Simulation summary

| Crystal | Method | ΔE vs. initial structure [eV] |
|---|---|---|
| SiO2: α-quartz with 1 N and 3 O added, in charge state −1, structure bf0919 | r2SCAN | -2.03 |
| InP: InP with 2 C and 2 O added, and 1 In and 1 P removed, in charge state −2, structure e4e832 | PBEsol | -2.08 |
| Si: the Si(001) surface with 3 F added, structure 6307ec | PBEsol | -2.00 |
| HfO2: polar orthorhombic HfO2 with 1 O, 1 Y and 2 H added, and 1 Hf removed, in charge state +1, structure b90c49 | PBEsol | -0.21 |
| BN: monolayer hexagonal BN with 1 C, 1 O and 1 H added, and 1 B and 2 N removed, structure 6f865d | PBEsol | -1.86 |
| MoS2: monolayer MoS2 with 1 Mo, 1 O and 2 H added, structure 3f6e79 | r2SCAN | -3.06 |
| SiC: 4H-SiC with 3 C, 1 P and 1 H added, and 1 Si removed, in charge state +1, structure a50b7a | PBEsol | 1.52 |
| WSe2: monolayer WSe2 with 2 O and 1 H added, and 1 Se removed, structure e5769d | PBEsol | -2.48 |